DFT results

| Crystal | System | Method | Remark | Result |
|---|---|---|---|---|
| a shorted capacitor of tetragonal (P4mm) KNbO3 (001) between Rh-ended RhAl(001) electrodes | 16 cation planes thick, ending in NbO2 below and KO above, CsCl-type RhAl strained to fit the film, abrupt single-domain model, polarized toward the top interface, reached by spontaneous reversal from the opposite polarity | PBEsol on r2SCAN+rVV10 geometries | the same calculation in HSE06 missed its lab check; the electrode is strained by up to 5.6%; sensitive to the k-mesh; carriers spilled into the film in r2SCAN+rVV10, so barriers and fields reflect a pinned band edge, not the interface | electron injection barrier at the electrode from which the polarization points away -0.08 eV; Φ$_{n}$ (P pointing toward the interface) -0.23 eV; E$_{F}$ − E$_{V}$ at the interface that the polarisation points away from 1.63 eV; hole barrier height for polarization directed toward the interface 1.78 eV |
| cubic In$_{2}$O$_{3}$ | Ru substitutional on In (Ru$_{\mathrm{In}}$), on In bonded to 6 O at 2.18 Å on average, magnetization 3 μB per cell at charge +2 and 2 μB per cell at charge +1 | DD-r2SCAN | such values missed their lab check | vertical emission energy for radiative electron capture at charge state +2 0.97 eV; E$_{abs}$ for electron photoemission to the conduction band from q = +1 (vertical) 2.49 eV |